DFT results

| crystal | space group | case | method | remark | classical activation energy for electron capture at charge -1, from the CC diagram [eV] | Marcus barrier height for electron trapping at the defect with charge -1 [eV] |
|---|---|---|---|---|---|---|
| monoclinic HfO2 | P21/c | Ta on Hf's site next to interstitial H, net spin 1 μB at charge -1 and 2 μB at charge -2, in a metastable form at charge -1 | DD-r²SCAN | the pair isn't bound at some charges; such barriers missed their lab check, and real ones can be far lower | 0.00 | 0.00 |